Relaxed structures from a DFT study of these cases:
- MoCl5 adsorbed on a full inhibitor layer of pyridine (bound by pyridine → C5H4N* + H*; 2.0 per nm²) on amorphous MoO3 with 4.1 OH per nm² (a model of molybdenum's native oxide)
- the reaction MoCl5 → MoCl4* + Cl* at a full inhibitor layer of pyridine (bound by pyridine → C5H4N* + H*; 2.0 per nm²) on amorphous MoO3 with 4.1 OH per nm² (a model of molybdenum's native oxide)
- the reaction O-H* + MoCl5 → O-MoCl4* + HCl at a full inhibitor layer of pyridine (bound by pyridine → C5H4N* + H*; 2.0 per nm²) on amorphous MoO3 with 4.1 OH per nm² (a model of molybdenum's native oxide)
- the reaction [C5H4N]H* + MoCl5 → [C5H4N]MoCl4* + HCl at a full inhibitor layer of pyridine (bound by pyridine → C5H4N* + H*; 2.0 per nm²) on amorphous MoO3 with 4.1 OH per nm² (a model of molybdenum's native oxide)
- MoCl5 adsorbed on a full inhibitor layer of pyridine (bound by pyridine → C5H4N* + H*; 2.0 per nm²), less one molecule per cell, on amorphous MoO3 with 4.1 OH per nm² (a model of molybdenum's native oxide)
- the reaction MoCl5 → MoCl4* + Cl* at a full inhibitor layer of pyridine (bound by pyridine → C5H4N* + H*; 2.0 per nm²), less one molecule per cell, on amorphous MoO3 with 4.1 OH per nm² (a model of molybdenum's native oxide)
- the reaction O-H* + MoCl5 → O-MoCl4* + HCl at a full inhibitor layer of pyridine (bound by pyridine → C5H4N* + H*; 2.0 per nm²), less one molecule per cell, on amorphous MoO3 with 4.1 OH per nm² (a model of molybdenum's native oxide)
- the reaction [C5H4N]H* + MoCl5 → [C5H4N]MoCl4* + HCl at a full inhibitor layer of pyridine (bound by pyridine → C5H4N* + H*; 2.0 per nm²), less one molecule per cell, on amorphous MoO3 with 4.1 OH per nm² (a model of molybdenum's native oxide)

They can include metastable forms and reference structures, such as a clean host or a free molecule. Learned potentials proposed many of the starting structures, and made any amorphous part.

A slab (C15Cl5H21Mo25N3O75, net moment 3 μB), relaxed in r2SCAN+rVV10 with the first 43 atoms held:
144
Lattice="13 0 0 -6.5 11.2583 0 0 0 30" pbc="T T F"
O -2.151 4.494 6
O -0.95 9.185 7.229
O 8.567 1.091 7.396
Mo -2.117 4.834 7.626
O -1.539 6.527 7.747
O 6.435 5.624 7.984
O 9.152 5.327 8.115
O -0.499 4.087 8.322
O 10.257 3.019 8.43
O 5.813 8.746 8.506
O 2.169 2.164 8.592
O 3.189 4.625 8.637
Mo -1.074 8.255 8.609
O 0.763 7.199 8.722
Mo 8.963 1.84 8.828
O 2.924 8.847 8.979
O 7.749 3.328 9.081
Mo 7.602 5.463 9.164
O -2.623 8.65 9.317
O 4.824 2.537 9.488
Mo 2.947 3.269 9.6
O 0.022 9.267 9.84
O 9.829 0.616 9.915
O -0.38 1.605 9.937
O 7.693 7.056 9.885
Mo 1.635 8.255 9.87
Mo -0.291 3.282 9.985
O -5.095 9.765 10.029
O 7.378 1.193 10.089
Mo 6.277 8.704 10.109
O -2.503 11.09 10.23
Mo 6.331 2.698 10.397
O 1.331 3.843 10.587
O 6.424 4.612 10.554
O -1.199 6.78 10.633
O 5.244 7.024 10.683
O 5.21 9.742 10.908
Mo -3.538 9.984 10.949
O 9.081 5.018 10.977
O -1.529 3.874 11.064
O 2.178 7.141 11.236
O 3.85 4.557 11.278
O 2.118 9.838 11.312
O 2.877 2.096 11.613
Mo 9.003 0.248 11.652
O 9.01 2.478 11.729
Mo 4.922 5.755 11.895
O -2.699 8.584 12.002
O 5.895 2.284 12.055
Mo 9.725 4.025 12.238
Mo -1.437 7.283 12.244
O -4.143 10.877 12.336
O 7.238 8.233 12.406
O 10.325 0.213 12.678
O 0.21 7.892 12.656
O 7.598 0.436 12.925
O -1.971 5.76 12.983
O 6.133 5.165 13.09
O 3.896 6.673 13.101
Mo 2.018 7.228 13.181
Mo 2.77 1.753 13.32
O 11.176 2.9 13.349
O 4.424 0.711 13.612
O 0.842 2.387 13.644
Mo 6.2 1.33 13.724
O 8.825 4.459 13.681
O 3.444 3.136 14.007
O 1.389 5.841 13.957
Mo 7.184 8.351 14.124
O 2.275 8.489 14.294
O -1.651 8.051 14.417
H -1.311 5.115 14.521
Mo -0.704 2.439 14.627
O 6.688 2.849 14.555
O 5.709 9.236 14.619
O -4.294 9.033 14.812
O 12.032 0.772 14.941
Mo 6.799 4.722 14.936
O 7.219 6.731 14.883
H 2.857 10.061 15.013
H -2.133 10.762 14.984
O 2.238 0.718 15.066
O -1.215 4.54 15.311
H 1.28 4.848 15.391
O 6.616 0.324 15.471
H 8.724 6.582 15.739
O 3.26 10.618 15.709
O 10.484 2.605 15.941
O 5.432 4.882 15.876
Mo -2.467 8.315 15.897
O -2.335 10.344 15.853
H 9.909 1.831 15.989
O -3.325 6.504 15.979
O 8.173 4.413 16.215
N 1.636 4.603 16.322
H 2.769 6.324 16.254
Mo 5.04 10.179 16.281
O 0.359 2.689 16.366
Mo 10.035 4.488 16.388
Mo -4.265 10.878 16.462
C 6.731 0.893 16.617
H 4.983 2.145 16.59
O -6.028 10.543 16.665
C 1.2 3.48 16.943
C 2.526 5.461 16.858
H 1.971 11.141 16.91
C 5.859 1.857 17.157
O -1.313 7.995 17.209
O 4.888 8.836 17.265
O -3.869 9.014 17.292
N 7.818 0.55 17.354
O 11.125 0.34 17.722
O 2.625 0.538 17.819
O 10.323 4.519 18.023
C 3.061 5.222 18.094
Cl 1.491 8.611 18.101
C 1.729 3.215 18.214
H -3.57 8.871 18.222
C 6.144 2.424 18.374
H 3.765 5.925 18.513
C 8.076 1.054 18.576
H 1.407 2.322 18.72
C 11.792 0.71 18.752
H 5.484 3.187 18.769
C 2.651 4.072 18.771
H 6.461 10.304 18.764
H 10.837 2.612 18.987
H 8.945 0.648 19.073
C 7.265 2.016 19.11
Cl -0.169 5.825 19.122
Mo -0.587 8.11 19.065
Cl -1.219 10.377 19.05
N 6.252 11.153 19.281
C 11.563 1.932 19.41
H 3.044 3.854 19.758
Cl -2.852 7.689 19.817
H 7.485 2.428 20.084
C 0.489 0.202 20.373
C -0.712 2.254 20.532
H -5.26 10.736 20.655
C 0.266 1.378 21.033
H -0.882 3.21 21.012
Cl 0.229 8.326 21.213
H 0.854 1.622 21.906

A slab (C15H21Mo24N3O75), relaxed in r2SCAN+rVV10 with the first 43 atoms held:
138
Lattice="13 0 0 -6.5 11.2583 0 0 0 27.5" pbc="T T F"
O -2.151 4.494 6
O -0.95 9.185 7.229
O 8.567 1.091 7.396
Mo -2.117 4.834 7.626
O -1.539 6.527 7.747
O 6.435 5.624 7.984
O 9.152 5.327 8.115
O -0.499 4.087 8.322
O 10.257 3.019 8.43
O 5.813 8.746 8.506
O 2.169 2.164 8.592
O 3.189 4.625 8.637
Mo -1.074 8.255 8.609
O 0.763 7.199 8.722
Mo 8.963 1.84 8.828
O 2.924 8.847 8.979
O 7.749 3.328 9.081
Mo 7.602 5.463 9.164
O -2.623 8.65 9.317
O 4.824 2.537 9.488
Mo 2.947 3.269 9.6
O 0.022 9.267 9.84
O 9.829 0.616 9.915
O -0.38 1.605 9.937
O 7.693 7.056 9.885
Mo 1.635 8.255 9.87
Mo -0.291 3.282 9.985
O -5.095 9.765 10.029
O 7.378 1.193 10.089
Mo 6.277 8.704 10.109
O -2.503 11.09 10.23
Mo 6.331 2.698 10.397
O 1.331 3.843 10.587
O 6.424 4.612 10.554
O -1.199 6.78 10.633
O 5.244 7.024 10.683
O 5.21 9.742 10.907
Mo -3.538 9.984 10.949
O 9.081 5.018 10.977
O -1.529 3.874 11.064
O 2.178 7.141 11.236
O 3.85 4.557 11.278
O 2.118 9.838 11.312
Mo 8.982 0.252 11.648
O 2.902 2.089 11.579
O 9.015 2.479 11.703
Mo 4.945 5.734 11.89
O -2.7 8.585 11.987
O 5.861 2.312 12.066
Mo 9.72 4.019 12.233
Mo -1.448 7.274 12.244
O -4.128 10.884 12.344
O 7.257 8.27 12.437
O 10.29 0.226 12.694
O 0.217 7.818 12.677
O 7.551 0.467 12.865
O -2.011 5.759 12.975
O 6.131 5.142 13.119
O 3.903 6.644 13.097
Mo 2.001 7.087 13.17
Mo 2.632 1.745 13.268
O 11.17 2.917 13.341
O 0.845 2.189 13.566
O 4.425 0.638 13.735
Mo 6.145 1.337 13.707
O 8.794 4.42 13.675
O 1.404 5.606 13.776
O 3.388 3.07 14.02
Mo 7.191 8.335 14.158
O -1.656 8.071 14.36
O 2.192 8.227 14.43
H -1.247 5.157 14.479
O 6.625 2.816 14.642
Mo -0.804 2.387 14.66
O 5.662 9.109 14.683
O 7.34 6.698 14.865
O -4.377 9.109 14.902
H -2.183 10.828 14.899
Mo 6.862 4.695 14.953
H 2.819 9.769 14.956
O 2.218 0.706 15.139
O 12.048 0.662 15.056
H 1.474 4.529 15.186
O 6.692 0.182 15.347
O -1.166 4.593 15.277
O 3.181 10.433 15.582
H 8.8 6.687 15.743
O -2.332 10.339 15.785
O 10.476 2.664 15.929
O 5.531 4.938 15.932
H 3.035 6 15.927
Mo -2.283 8.368 15.931
H 9.833 1.948 15.997
O -3.251 6.614 16.01
N 1.717 4.436 16.179
O 8.271 4.45 16.233
Mo 4.989 10.237 16.195
O 0.281 2.662 16.422
Mo 10.135 4.581 16.381
Mo -4.28 10.846 16.479
C 6.711 0.459 16.585
H 4.968 1.715 16.736
C 2.621 5.316 16.653
H 1.989 10.728 16.717
O -6.017 10.485 16.764
C 1.106 3.489 16.939
O -1.032 8.07 17.012
C 5.777 1.254 17.288
N 1.241 11.179 17.302
O -3.703 8.999 17.389
O 4.849 9.068 17.406
O 10.876 0.461 17.588
O 2.644 0.475 17.872
O -2.445 4.668 17.996
C 2.974 5.306 17.974
H -3.28 9.127 18.245
C 1.447 3.467 18.306
H 3.709 6.011 18.333
H 6.563 10.936 18.395
C 7.871 0.059 18.633
C 5.901 1.401 18.645
C 11.428 0.861 18.656
C 2.364 4.36 18.806
H 0.972 2.724 18.927
N 12.608 0.309 19.075
H 9.975 2.362 19.136
H 2.232 10.831 19.071
H 5.167 1.993 19.179
C 6.957 0.787 19.345
C 10.874 1.871 19.479
H 2.616 4.327 19.86
C 0.232 0.647 20.222
H 1.172 0.146 20.405
H 7.063 0.889 20.416
C 11.497 2.219 20.648
C -0.309 1.589 21.049
H 11.071 3.004 21.262
H 0.194 1.858 21.967

A slab (C15Cl4H20Mo25N3O75, net moment 3 μB), relaxed in r2SCAN+rVV10 with the first 43 atoms held:
142
Lattice="13 0 0 -6.5 11.2583 0 0 0 30" pbc="T T F"
O -2.151 4.494 6
O -0.95 9.185 7.229
O 8.567 1.091 7.396
Mo -2.117 4.834 7.626
O -1.539 6.527 7.747
O 6.435 5.624 7.984
O 9.152 5.327 8.115
O -0.499 4.087 8.322
O 10.257 3.019 8.43
O 5.813 8.746 8.506
O 2.169 2.164 8.592
O 3.189 4.625 8.637
Mo -1.074 8.255 8.609
O 0.763 7.199 8.722
Mo 8.963 1.84 8.828
O 2.924 8.847 8.979
O 7.749 3.328 9.081
Mo 7.602 5.463 9.164
O -2.623 8.65 9.317
O 4.824 2.537 9.488
Mo 2.947 3.269 9.6
O 0.022 9.267 9.84
O 9.829 0.616 9.915
O -0.38 1.605 9.937
O 7.693 7.056 9.885
Mo 1.635 8.255 9.87
Mo -0.291 3.282 9.985
O -5.095 9.765 10.029
O 7.378 1.193 10.089
Mo 6.277 8.704 10.109
O -2.503 11.09 10.23
Mo 6.331 2.698 10.397
O 1.331 3.843 10.587
O 6.424 4.612 10.554
O -1.199 6.78 10.633
O 5.244 7.024 10.683
O 5.21 9.742 10.908
Mo -3.538 9.984 10.949
O 9.081 5.018 10.977
O -1.529 3.874 11.064
O 2.178 7.141 11.236
O 3.85 4.557 11.278
O 2.118 9.838 11.312
O 2.882 2.089 11.561
Mo 9.029 0.238 11.666
O 9.037 2.463 11.697
Mo 4.928 5.754 11.899
O -2.677 8.604 11.999
O 5.954 2.362 12.068
Mo 9.713 4.021 12.233
Mo -1.454 7.271 12.246
O -4.13 10.909 12.321
O 7.232 8.235 12.368
O 10.349 0.183 12.691
O 0.196 7.826 12.682
O 7.611 0.46 12.892
O -2.02 5.735 12.953
O 6.137 5.183 13.104
O 3.896 6.663 13.105
Mo 2.017 7.159 13.202
Mo 2.584 1.76 13.263
O 11.117 2.904 13.398
O 0.785 2.334 13.495
O 4.562 0.673 13.568
Mo 6.202 1.313 13.747
O 8.785 4.425 13.659
O 3.39 3.031 14.027
O 1.406 5.775 14.003
Mo 7.222 8.341 14.104
O 2.219 8.424 14.314
H -1.428 5.21 14.424
O -1.707 7.966 14.417
O 6.683 2.843 14.564
O 5.793 9.244 14.644
Mo -0.732 2.521 14.656
O -4.318 9.084 14.745
O 2.275 0.62 14.888
Mo 6.851 4.728 14.949
O 7.326 6.709 14.906
H -2.073 10.64 14.877
O 12.043 0.811 15.029
H 2.906 9.869 15.055
O -1.282 4.668 15.237
O 6.752 0.286 15.383
H 1.098 5.279 15.718
O 3.264 10.477 15.729
H 8.694 6.725 15.822
O -2.232 10.3 15.783
O 5.47 4.861 15.858
Mo -2.304 8.317 15.994
O 10.686 2.702 16.119
O 0.539 2.905 16.142
O 8.254 4.439 16.242
O -3.372 6.659 16.164
Mo 5.136 10.449 16.163
Mo 10.105 4.601 16.448
Mo -4.179 10.978 16.445
H 5.005 1.979 16.53
C 6.784 0.775 16.585
H 10.534 1.932 16.703
N 1.147 5.033 16.715
O -5.905 10.739 16.73
H 2.047 11.043 16.888
O -1.043 7.919 17.023
C 5.85 1.666 17.129
C 0.892 3.747 17.061
H 1.658 6.977 17.218
O -3.657 9.193 17.314
N 7.828 0.384 17.354
O 5.166 9.015 17.361
O 2.811 0.844 17.604
C 1.471 5.986 17.61
O 11.002 0.382 17.706
H -4.315 8.753 17.918
O -2.439 4.733 18.043
C 6.027 2.134 18.412
C 1.042 3.381 18.399
C 7.999 0.81 18.62
H 0.897 2.344 18.66
Cl 4.783 6.179 18.675
H 5.317 2.841 18.823
C 11.474 0.484 18.927
C 1.564 5.673 18.942
H 10.895 2.548 19.049
Cl 2.731 8.957 18.964
H 8.849 0.395 19.138
Mo 5.075 8.439 19.091
C 7.114 1.698 19.177
C 1.365 4.348 19.329
Cl 7.449 8.058 19.307
C 11.386 1.734 19.567
H 1.833 6.448 19.644
N 5.513 10.672 19.565
H 7.266 2.041 20.189
H 1.473 4.069 20.37
C 6.14 10.894 20.741
C -1.034 1.914 20.802
H 6.621 10.032 21.178
H -1.094 2.879 21.291
C -0.343 0.853 21.383
Cl 4.757 8.209 21.401
H 0.169 0.951 22.329

A slab (C10Cl5H16Mo25N2O75, net moment 3 μB), relaxed in r2SCAN+rVV10 with the first 43 atoms held:
133
Lattice="13 0 0 -6.5 11.2583 0 0 0 30" pbc="T T F"
O -2.151 4.494 6
O -0.95 9.185 7.229
O 8.567 1.091 7.396
Mo -2.117 4.834 7.626
O -1.539 6.527 7.747
O 6.435 5.624 7.984
O 9.152 5.327 8.115
O -0.499 4.087 8.322
O 10.257 3.019 8.43
O 5.813 8.746 8.506
O 2.169 2.164 8.592
O 3.189 4.625 8.637
Mo -1.074 8.255 8.609
O 0.763 7.199 8.722
Mo 8.963 1.84 8.828
O 2.924 8.847 8.979
O 7.749 3.328 9.081
Mo 7.602 5.463 9.164
O -2.623 8.65 9.317
O 4.824 2.537 9.488
Mo 2.947 3.269 9.6
O 0.022 9.267 9.84
O 9.829 0.616 9.915
O -0.38 1.605 9.937
O 7.693 7.056 9.885
Mo 1.635 8.255 9.87
Mo -0.291 3.282 9.985
O -5.095 9.765 10.029
O 7.378 1.193 10.089
Mo 6.277 8.704 10.109
O -2.503 11.09 10.23
Mo 6.331 2.698 10.397
O 1.331 3.843 10.587
O 6.424 4.612 10.554
O -1.199 6.78 10.633
O 5.244 7.024 10.683
O 5.21 9.742 10.908
Mo -3.538 9.984 10.949
O 9.081 5.018 10.977
O -1.529 3.874 11.064
O 2.178 7.141 11.236
O 3.85 4.557 11.278
O 2.118 9.838 11.312
O 2.907 2.085 11.542
Mo 9.01 0.241 11.658
O 9.007 2.465 11.705
Mo 4.931 5.749 11.905
O -2.685 8.605 11.995
O 5.935 2.358 12.066
Mo 9.712 4.015 12.227
Mo -1.458 7.27 12.245
O -4.116 10.92 12.325
O 7.116 8.328 12.487
O 10.318 0.203 12.698
O 0.187 7.813 12.707
O 7.565 0.424 12.861
O -2.016 5.729 12.935
O 6.105 5.108 13.106
O 3.907 6.672 13.098
Mo 2.66 1.746 13.241
Mo 2.044 7.22 13.215
O 11.147 2.907 13.335
O 0.83 2.357 13.467
O 4.53 0.691 13.586
O 8.808 4.439 13.663
Mo 6.22 1.313 13.756
O 3.436 3.046 13.977
O 1.468 5.914 14.152
Mo 7.128 8.369 14.23
O 2.299 8.58 14.196
H -1.359 5.221 14.366
O -1.776 7.944 14.416
O 6.841 2.79 14.52
Mo -0.691 2.491 14.577
O 2.248 0.644 14.898
O 12.057 0.819 14.925
Mo 6.902 4.719 14.947
O 7.169 6.689 14.868
O -4.369 9.074 14.859
O 5.783 9.308 14.886
H -2.119 10.704 14.865
H 3.154 9.679 15.094
O -1.219 4.684 15.18
O 6.737 0.232 15.373
O 3.421 10.384 15.729
O -2.275 10.344 15.771
O 5.563 4.625 15.916
O 10.675 2.728 15.976
H 1.124 5.237 15.999
Mo -2.323 8.359 15.992
O 0.518 2.855 16.104
O 8.313 4.472 16.224
O -3.351 6.695 16.279
Mo 10.164 4.618 16.381
Mo -4.183 10.993 16.438
Mo 5.112 10.609 16.515
C 6.824 0.655 16.595
H 8.71 6.788 16.567
Cl 3.937 6.932 16.63
H 5.148 1.998 16.654
H 10.63 2.02 16.655
O -5.928 10.747 16.759
H 2.014 10.799 16.809
N 1.001 4.908 16.962
O -0.995 8.076 16.976
C 0.671 3.608 17.149
C 5.977 1.581 17.212
N 7.851 0.145 17.321
O -3.659 9.226 17.376
O 11.2 0.689 17.498
O 2.805 0.866 17.578
H 1.42 6.788 17.713
O 5.034 9.302 17.701
H -4.408 8.698 17.752
O -2.348 4.664 17.969
C 1.158 5.776 17.979
Cl 7.186 7.152 18.048
C 6.217 1.953 18.519
C 0.528 3.132 18.451
C 8.093 0.482 18.603
H 0.273 2.09 18.586
Mo 4.84 7.657 18.719
H 5.572 2.686 18.987
H 2.437 11.249 19.066
C 7.283 1.394 19.232
C 1.01 5.345 19.274
Cl 2.684 8.397 19.384
C 0.702 4.005 19.505
Cl 4.614 5.55 19.605
H 1.159 6.05 20.077
H 7.481 1.668 20.257
H 0.592 3.643 20.52
Cl 5.723 8.734 20.564

A slab (C10Cl5H16Mo25N2O75, net moment 3 μB), relaxed in r2SCAN+rVV10 with the first 43 atoms held:
133
Lattice="13 0 0 -6.5 11.2583 0 0 0 30" pbc="T T F"
O -2.151 4.494 6
O -0.95 9.185 7.229
O 8.567 1.091 7.396
Mo -2.117 4.834 7.626
O -1.539 6.527 7.747
O 6.435 5.624 7.984
O 9.152 5.327 8.115
O -0.499 4.087 8.322
O 10.257 3.019 8.43
O 5.813 8.746 8.506
O 2.169 2.164 8.592
O 3.189 4.625 8.637
Mo -1.074 8.255 8.609
O 0.763 7.199 8.722
Mo 8.963 1.84 8.828
O 2.924 8.847 8.979
O 7.749 3.328 9.081
Mo 7.602 5.463 9.164
O -2.623 8.65 9.317
O 4.824 2.537 9.488
Mo 2.947 3.269 9.6
O 0.022 9.267 9.84
O 9.829 0.616 9.915
O -0.38 1.605 9.937
O 7.693 7.056 9.885
Mo 1.635 8.255 9.87
Mo -0.291 3.282 9.985
O -5.095 9.765 10.029
O 7.378 1.193 10.089
Mo 6.277 8.704 10.109
O -2.503 11.09 10.23
Mo 6.331 2.698 10.397
O 1.331 3.843 10.587
O 6.424 4.612 10.554
O -1.199 6.78 10.633
O 5.244 7.024 10.683
O 5.21 9.742 10.908
Mo -3.538 9.984 10.949
O 9.081 5.018 10.977
O -1.529 3.874 11.064
O 2.178 7.141 11.236
O 3.85 4.557 11.278
O 2.118 9.838 11.312
O 2.904 2.084 11.549
O 9.083 2.44 11.634
Mo 9.039 0.239 11.666
Mo 4.923 5.756 11.903
O -2.695 8.595 11.976
O 5.956 2.363 12.077
Mo 9.707 4.002 12.215
Mo -1.477 7.254 12.251
O -4.119 10.919 12.335
O 7.156 8.271 12.394
O 10.362 0.177 12.684
O 0.179 7.781 12.705
O 7.627 0.513 12.891
O -2.074 5.717 12.939
O 6.11 5.162 13.12
O 3.891 6.657 13.104
Mo 2.586 1.736 13.232
Mo 1.981 7.053 13.2
O 0.809 2.302 13.44
O 11.124 2.897 13.451
O 4.539 0.652 13.586
O 8.681 4.337 13.577
Mo 6.18 1.306 13.748
O 1.397 5.579 13.795
O 3.393 3.002 13.998
Mo 7.174 8.317 14.134
H -1.575 5.186 14.414
O -1.775 7.965 14.365
O 2.149 8.172 14.484
O 6.557 2.827 14.637
Mo -0.684 2.521 14.683
O 7.449 6.663 14.848
O 5.737 9.11 14.767
O -4.41 9.159 14.754
Mo 6.894 4.707 14.938
H -2.128 10.58 14.855
O 2.251 0.646 14.998
O 12.122 0.861 15.002
H 3.06 9.538 15.031
O -1.336 4.68 15.228
O 6.756 0.21 15.327
O 3.389 10.308 15.545
H 8.807 6.634 15.773
O -2.301 10.241 15.758
O 5.595 4.986 15.943
O 0.695 3.039 16.019
Mo -2.269 8.233 16.003
O 8.379 4.36 16.13
H 0.128 5.413 16.117
O -3.289 6.583 16.191
O 10.945 2.692 16.31
Mo -4.259 10.816 16.401
Mo 5.023 10.263 16.512
C 6.822 0.523 16.582
C 1.421 3.944 16.603
Mo 10.16 4.492 16.606
N 1.014 5.233 16.598
H 2.176 10.944 16.626
O -6.001 10.492 16.685
H 4.943 1.514 16.807
H 10.908 1.918 16.926
O -0.912 7.948 16.94
H 1.265 7.215 17.088
N 7.95 0.132 17.225
C 1.712 6.236 17.166
C 5.838 1.189 17.318
H 2.921 2.604 17.291
C 2.617 3.639 17.255
O -3.663 9.027 17.267
O 11.097 0.328 17.523
O 4.846 8.897 17.478
O 2.697 0.531 17.697
C 3.345 4.651 17.841
C 2.9 5.974 17.795
O -1.663 5.342 17.871
H -3.757 8.59 18.15
H 3.468 6.782 18.231
H 4.281 4.421 18.335
C 8.151 0.322 18.543
C 6.019 1.376 18.672
Cl 9.388 3.689 18.797
H 2.603 11.245 18.928
C 7.186 0.935 19.301
H 5.244 1.863 19.252
Cl -3.438 7.129 19.598
Mo -1.716 5.399 19.694
Cl -0.137 3.683 19.789
Cl -0.148 6.957 20.214
H 7.352 1.087 20.358
Cl -2.595 4.796 21.707

A slab (C10H16Mo24N2O75, net moment 2 μB), relaxed in r2SCAN+rVV10 with the first 43 atoms held:
127
Lattice="13 0 0 -6.5 11.2583 0 0 0 27.5" pbc="T T F"
O -2.151 4.494 6
O -0.95 9.185 7.229
O 8.567 1.091 7.396
Mo -2.117 4.834 7.626
O -1.539 6.527 7.747
O 6.435 5.624 7.984
O 9.152 5.327 8.115
O -0.499 4.087 8.322
O 10.257 3.019 8.43
O 5.813 8.746 8.506
O 2.169 2.164 8.592
O 3.189 4.625 8.637
Mo -1.074 8.255 8.609
O 0.763 7.199 8.722
Mo 8.963 1.84 8.828
O 2.924 8.847 8.979
O 7.749 3.328 9.081
Mo 7.602 5.463 9.164
O -2.623 8.65 9.317
O 4.824 2.537 9.488
Mo 2.947 3.269 9.6
O 0.022 9.267 9.84
O 9.829 0.616 9.915
O -0.38 1.605 9.937
O 7.693 7.056 9.885
Mo 1.635 8.255 9.87
Mo -0.291 3.282 9.985
O -5.095 9.765 10.029
O 7.378 1.193 10.089
Mo 6.277 8.704 10.109
O -2.503 11.09 10.23
Mo 6.331 2.698 10.397
O 1.331 3.843 10.587
O 6.424 4.612 10.554
O -1.199 6.78 10.633
O 5.244 7.024 10.683
O 5.21 9.742 10.907
Mo -3.538 9.984 10.949
O 9.081 5.018 10.977
O -1.529 3.874 11.064
O 2.178 7.141 11.236
O 3.85 4.557 11.278
O 2.118 9.838 11.312
O 2.931 2.087 11.58
Mo 9 0.248 11.651
O 9.034 2.473 11.698
Mo 4.953 5.735 11.887
O -2.682 8.603 11.987
O 5.878 2.308 12.068
Mo 9.722 4.019 12.227
Mo -1.447 7.28 12.241
O -4.134 10.899 12.33
O 7.163 8.273 12.396
O 10.32 0.222 12.678
O 0.204 7.802 12.705
O 7.579 0.472 12.882
O -2.035 5.753 12.951
O 6.143 5.146 13.113
O 3.918 6.645 13.099
Mo 2.021 7.056 13.186
Mo 2.729 1.74 13.27
O 11.176 2.907 13.394
O 0.853 2.302 13.508
O 4.409 0.665 13.708
Mo 6.175 1.336 13.719
O 8.802 4.407 13.675
O 1.409 5.593 13.782
O 3.418 3.097 13.993
Mo 7.151 8.352 14.129
H -1.483 5.233 14.357
O -1.739 8.046 14.372
O 2.175 8.187 14.468
Mo -0.647 2.473 14.617
O 6.643 2.816 14.629
O 5.714 9.171 14.731
O -4.411 9.155 14.783
Mo 6.881 4.706 14.947
O 7.366 6.703 14.872
O 12.107 0.823 14.978
H 3.001 9.559 14.978
H -2.187 10.774 14.963
O 2.174 0.701 15.064
O -1.281 4.739 15.195
O 6.663 0.175 15.364
O 3.336 10.328 15.499
H 8.738 6.695 15.652
O -2.368 10.32 15.842
O 5.549 4.93 15.922
H 0.115 5.381 16.009
Mo -2.325 8.331 15.96
O 10.77 2.718 16.108
O 0.606 2.998 16.119
O -3.351 6.653 16.077
O 8.289 4.411 16.245
Mo 10.133 4.583 16.417
Mo -4.327 10.87 16.444
N 0.986 5.221 16.533
Mo 4.959 10.3 16.461
C 6.779 0.547 16.579
C 1.357 3.922 16.627
H 2.116 10.937 16.63
H 10.665 1.944 16.702
O 6.946 10.468 16.727
H 4.946 1.635 16.806
H 1.319 7.234 16.803
C 1.728 6.251 16.985
O -1.037 7.956 16.972
N 7.914 0.16 17.225
C 5.842 1.302 17.311
C 2.554 3.643 17.3
O -3.743 9.046 17.344
H 2.839 2.608 17.414
O 4.779 8.931 17.435
O 11.029 0.37 17.467
C 2.918 6.014 17.616
H -4.459 8.474 17.641
O 2.613 0.572 17.76
C 3.319 4.683 17.778
H 3.529 6.842 17.945
O -2.382 4.799 17.995
H 4.261 4.469 18.267
C 8.161 0.425 18.524
C 6.075 1.571 18.637
H 9.109 0.071 18.902
H 5.339 2.127 19.206
C 7.249 1.126 19.266
H 7.447 1.333 20.307
